Computed values

Formula & Symmetry & Method & Formation energy per atom [eV/atom] & experiment \\
\hline
Ca2 Co1 O6 Ta1 & P21/m & GGA-PBEsol & -2.58 & - \\
Al1 Co4 Fe1 & P3m1 & r2SCAN meta-GGA & -0.23 & - \\
C2 Dy1 Mo1 & Pnma & r2SCAN meta-GGA & -0.39 & - \\
Al4 Be1 Cl2 Na8 O24 Si7 & P-4 & r2SCAN meta-GGA & -2.82 & - \\
Mo2 Ni3 O11 Te1 & C2/m & r²SCAN+U & -1.60 & - \\
Cu1 In1 Mg2 S4 & Pmn21 & HSEsol & -1.10 & - \\
ordered Mg0.25Zn0.75O & Pmn21 & r2SCAN meta-GGA & -1.95 & - \\
Fe5 Ni4 & I4/mmm & r2SCAN meta-GGA & -0.09 & - \\
ternary skutterudite Rh2Ge3S3 & R-3 & r2SCAN meta-GGA & -0.61 & - \\
Au3 O8 V2 & P-1 & r²SCAN+U & -1.21 & - \\
Ag2InAlSe4 & I-4 & HSE06 hybrid DFT & -0.66 & - \\
LaB2C2 & P4/mbm & r2SCAN meta-GGA & -0.53 & - \\
Mg2Fe3Al & R-3m & r2SCAN meta-GGA & 0.02 & - \\
heazlewoodite (Ni3S2) & - & r2SCAN meta-GGA & -0.43 & formation enthalpy -47.5 kcal/mol (298 K, H2-H2S equilibrium) \\
eta-W3Fe3C & - & r2SCAN meta-GGA & 0.04 & - \\
Ag2 Cd1 S1 Sn1 Te3 & Cm & r²SCAN+rVV10 & -0.26 & - \\
BaAg8Al4 & I4/mmm & r2SCAN meta-GGA & -0.14 & - \\
CaCu2Sc2O6 & C2/m & r²SCAN+U & -2.43 & - \\
Mg(IO3)2 & P21 & r²SCAN+U & -1.08 & - \\
Mg1 Sb2 Se4 & Cmc21 & r²SCAN+rVV10 & -0.63 & - \\
O7 Pr2 Ti2 & Fd-3m & r2SCAN meta-GGA & -3.52 & - \\
Y3SnN2 & P63/mmc & r2SCAN meta-GGA & -1.54 & - \\
Mo1 O4 Tm1 & C2/c & r2SCAN meta-GGA & -2.97 & - \\
MnFe4Ga & P-1 & r2SCAN meta-GGA & -0.05 & - \\